{"formula": "N occupying the oxygen site in amorphous 2:1:1 In-Ga-Zn oxide", "case": "in place of an O atom that was bonded to two Zn (1.91, 1.95 Å) and two In (2.18, 2.28 Å)", "xc": "HSE06 (relaxed in HSE06)", "remark": "a learned potential made the glass; not checked against measurements, and a related check on crystals missed; one site in one model", "transition level below conduction band (+1/0) [eV]": 0.98, "transition level below conduction band (0/-1) [eV]": 0.74, "transition level above valence band (+1/-1) [eV]": 1.66, "transition level above valence band (+1/0) [eV]": 1.54, "transition level above valence band (0/-1) [eV]": 1.78}
{"formula": "amorphous InGaZnO4 with 6.9 OH per 100 Å² of surface", "case": "reaction MoO2Cl2 → MoO2Cl* + Cl* at a full inhibitor layer of butanethiol (bound by BuSH + OH* → C4H9S* + H2O; 5.2 per nm²), 1.16 nm² surface unit cell", "xc": "r2SCAN+rVV10", "remark": "an unconfirmed saddle; one patch of a glass that a learned potential made; the slab has a lower form", "Bader charge of the reacting O atom at the transition state [e]": -1.26, "Bader charge of the reacting Zn atom at the transition state [e]": 1.16, "Bader charge of the reacting Mo atom at the transition state [e]": 2.58, "Bader charge of the reacting Cl atom at the transition state [e]": -0.63}